DFT results

θ-Al2O3 (C2/m), (100) surface, 11.5 Å film by PBE+D3 (remark: doubtful: it includes the strain energy of another functional's geometry) => surface energy 0.97 J/m2; vs measured: Al2O3 (phase not stated): mean surface energy = 0.905 J/m² (face)
Ru₂LaSi₂ (I4/mmm, No. 139) by PET-MAD-S 1.6 (machine-learned potential) => volume 18.0 Å³/atom
TaZr₂Si₉C₁₂ (P31m, No. 157) by GFN1-xTB (tight binding) => calculated band gap 0.00 eV
1T-platinum(IV) selenide (P3̄m1, No. 164), 2D form, layer count 1 by DFT (LDA) (remark: doubtful: it includes the strain energy of another functional's geometry) => cleavage energy 0.48 J/m2
zinc-blende gallium monoarsenide (F4̄3m, No. 216) by r²SCAN+D4 => bulk modulus 76 GPa; vs measured: bulk modulus = 75.5 GPa (zincblende, 300 K)
GeSiN2O (P21), neutral N vacancy (next to 1 Ge and 2 Si), 30-atom cell by DFT-PBEsol => mean outward shift of the defect site's first shell of neighbours -0.090 Å, largest shift of a host atom 0.336 Å
Zn₃Cd₂Se₄Te (Imm2, No. 44) by PET-MAD-S 1.6 (machine-learned potential) => lowest optical phonon at the zone centre (negative if imaginary) 33.38 cm⁻¹
(111)-oriented L12 Pd₃La surface, slab thickness = 9.6 Å by DFT-PBEsol => mean distance to the nearest neighbour 2.853 Å, distance between the film's outermost nuclei 7.550 Å, shortest distance between two atoms 2.829 Å
rock-salt lanthanum monoantimonide, neutral La vacancy, simulation box of 32 atoms by DFT-PBE => density of states within about 0.4 eV of the Fermi level 0.383 states/eV per atom
indium(II) telluride (R3m, No. 160), 2D form, layer count 1 by vdW-DF-cx => electron affinity 3.99 eV
Co₂NbScSb₂ (R3m, No. 160) by DFT (LDA) => lattice constant a 4.170 Å, lattice constant c 20.39 Å
TiHfSi₂ (P2₁/m, No. 11) by DFT-PBE (remark: doubtful: it includes the strain energy of another functional's geometry) => energy of formation -0.79 eV/atom
rock-salt ZrN (Fm-3m) by DFT-PBEsol => density of states within about 0.4 eV of the Fermi level 0.309 states/eV per atom
CoPtSi2 (Pmc21), Au substituting for Pt, 12.5% Au by DFT-r2SCAN => lattice constant a 3.403 Å, lattice constant b 5.908 Å, lattice constant c 5.279 Å, mean distance from the doped site to its 10 nearest neighbours 2.663 Å, change in volume per atom 0.553 %
Sn₂GeSi₃N₈ (Pm, No. 6) by r²SCAN0 => calculated widest gap near the Fermi level 4.276 eV, calculated gap between filled and empty levels 4.276 eV
C (Fmmm), sheet, 4 layers by rev-vdW-DF2 => cleavage energy 0.40 J/m2
B2 CoAl (Pm-3m) by DFT-r2SCAN => density of states within about 0.4 eV of the Fermi level 0.366 states/eV per atom, shear modulus (Hill average) 140.0 GPa, Young's modulus (Hill average) 340.2 GPa, elastic constant C11 345.1 GPa, elastic constant C12 125.6 GPa, elastic constant C44 164.8 GPa; vs measured: Young's modulus = 294 GPa (B2)
Al₄Li₃NaO₈ (C2, No. 5) by DFT-PBE => volume 11.4 Å³/atom
Ta₂AsP (Imm2, No. 44) by DFT-PBE => lattice constant a 3.377 Å, lattice constant b 3.418 Å, lattice constant c 11.59 Å
Al3In5O12 (P1) by DFT-PBE => mean distance from Al to its 6 nearest neighbours 1.966 Å
(010)-oriented NbTiSi₄ surface (Amm2, No. 38), slab thickness = 7.0 Å by DFT-r2SCAN => surface energy 1.93 J/m2
HfTiSi2O8 (Imm2) by DFT-PBEsol => mean electron mass 1.94 m_e
(101̄0)-oriented actinium mononitride surface (P6₃mc, No. 186), slab thickness = 11.0 Å by DFT-r2SCAN => surface energy 0.77 J/m2
(101̄0)-oriented AlTa surface (R3̄m, No. 166), slab thickness = 6.8 Å by DFT-PBEsol (remark: doubtful: it includes the strain energy of another functional's geometry) => surface energy 2.05 J/m2
stannite Cu2CdGeSe4 (I-42m), neutral Ge vacancy, 32-atom cell, from the pure elements by DFT-PBE => defect formation energy 2.48 eV
(101̄0)-oriented Zr₃CN₂ surface (P3̄m1, No. 164), slab thickness = 11.3 Å by DFT-PBEsol => surface energy 2.95 J/m2
KTiS2 (R-3m), (11-20) surface, 5.5 Å film by DFT-PBEsol => work function 3.15 eV
MoWTe₄ (Pmn2₁, No. 31) by r²SCAN+D3(BJ) => density of states within about 0.4 eV of the Fermi level 0.253 states/eV per atom
(110)-oriented silver indium ditelluride surface (I4̄2d, No. 122), slab thickness = 4.5 Å by HSE06@PBE => electron affinity 3.56 eV
lunar caustic (R3c, No. 161), substitutional Cd impurity at the Ag site, doped with 12.5% cadmium by DFT-PBEsol => lattice constant a 5.016 Å, lattice constant c 17.43 Å, mean distance from the doped site to its 6 nearest neighbours 2.314 Å, change in volume per atom -0.352 %
(110)-oriented AgPAsI surface (Pmm2, No. 25), slab thickness = 5.5 Å by DFT-PBEsol => electron affinity 4.49 eV
(101̄0)-oriented wurtzite aluminum monophosphide surface (P6₃mc, No. 186), slab thickness = 10.0 Å by DFT-r2SCAN => electron affinity 3.74 eV